{"compound": "homogeneous gas-phase protolytic reaction between TiF4 and HI producing TiF3I and HF", "method": "ωB97M-V//ωB97X-D3(BJ)", "Eckart transmission coefficient for the highest-energy transition state at 100 °C": 1.4, "Eckart transmission coefficient for the highest-energy transition state at 200 °C": 1.3, "Eckart transmission coefficient for the highest-energy transition state at 300 °C": 1.2, "Eckart transmission coefficient for the highest-energy transition state at 400 °C": 1.1}
{"compound": "4H-SiC", "space_group": "P63mc", "system": "Sb on C's site, 4H polytype, hexagonal (h) C site, neutral, 1 unpaired electron, averaged over directions", "method": "HSE06 (partly with r2SCAN force constants) + T-matrix and Boltzmann transport", "remark": "the same calculation in r2SCAN missed its lab check; leaves out scattering by the defect's spin or reorientation; from a small supercell, whose images affect the defect strongly", "κ_L at 300 K with 1 × 10¹⁷ defects/cm³ [W/m·K]": 464, "lattice component of the thermal conductivity at 300 K with 1 × 10¹⁸ defects per cm³ [W/m·K]": 423, "lattice heat conductivity for 1 × 10¹⁹ defects per cubic centimeter at 300 K [W/m·K]": 316, "lattice thermal conductivity at 300 K for a defect concentration of 1 × 10²⁰ cm⁻³ [W/m·K]": 150}
{"compound": "alpha-Al2O3", "system": "Zn dopant on an Al site, charge state -1", "method": "r2SCAN", "net Bader charge of one aluminum atom located 3.6 Å from the centre of the defect [e]": 2.52}
{"compound": "ligand detachment step Rh(CH3C(O)CHC(CH2)O)(CH3COCHCOCH3)* → Rh(CH3COCHCOCH3)* + CH3C(O)CHC(CH2)O* on Rh(111)", "system": "acac: acetylacetonate", "method": "RPBE//rev-vdW-DF2", "remark": "this method puts whole depositions too far uphill", "reaction energy relative to isolated adsorbed species, without coadsorbate interactions [eV]": 0.27}
{"compound": "bare Au(111)", "system": "ordered monolayer of the phosphonic acid C4H11O3P (R-PO(OH)2 → RPO3H* + ½ H2, R = butyl), 3.92 molecules per nm², 2 per cell", "method": "rev-vdW-DF2", "remark": "not checked against measurements; without the herringbone reconstruction", "grafting energy per molecule from the vapour onto the ungrafted surface (favourable when negative) [eV]": -0.66, "reaction energy per unit area relative to the uncoated surface and gas-phase molecules (negative = favorable) [eV/nm²]": -2.6, "work function of the bare surface [eV]": 5.49}
{"compound": "YVB4", "space_group": "Pbam, #55", "system": "DFT-r2SCAN optimised structure, c_0 < a_0 < b_0", "method": "PBEsol + Boltzmann transport with a constant mean free path", "remark": "not checked against measurements", "relative resistivity change in a transverse magnetic field (orbital effect, averaged over three axes, B times mean free path of 100 T nm) [%]": 3.4, "relative resistivity change in a transverse magnetic field (orbital effect, averaged over three axes, B times mean free path of 1000 T nm) [%]": 100, "orbital magnetoresistance with field parallel to current (average of three axes, B times mean free path = 100 T nm) [%]": 1.6, "orbital magnetoresistance with field parallel to current (average of three axes, B times mean free path = 1000 T nm) [%]": 25}
{"compound": "decomposition of surface-bound Al(C2H5)2 to surface-bound Al(C2H5) and C2H5 on aluminum-terminated Al3Ti(110)", "method": "r2SCAN+rVV10//rev-vdW-DF2", "remark": "the same calculation in rev-vdW-DF2 missed its lab check; no saddle, as the path falls straight to the products; the top lies below the separated reactants or products", "top of the proposed energy profile, referenced to the adsorbed reactant [eV]": -0.04}
{"compound": "interstitial H in amorphous InGaZnO4 of low density (5.53 g/cm³)", "system": "168-atom sample no. 3", "method": "HSE06 (relaxed in HSE06) + transition-state theory with r2SCAN prefactors", "remark": "a learned potential made the glass; the activation energy is too high, to judge by measurements; the highest saddle's energy is only estimated", "E_a of defect diffusion in charge state +1, 100–400 °C [eV]": 1.28, "base-10 logarithm of the diffusivity prefactor D_0 in cm²/s in the +1 charge state, 100–400 °C": -2.5}